Calculated properties

HSE06 run on MoCs3O3Cl3 [R3] finished: computed smallest direct gap = 4.796 eV
AM05 run on Ru5Co2 [C2/m], spins parallel finished: density of states within about 0.4 eV of the Fermi level = 1.184 states/eV per atom, spin polarisation near the Fermi level = -15.76 %, largest spin moment on one atom = 1.470 μB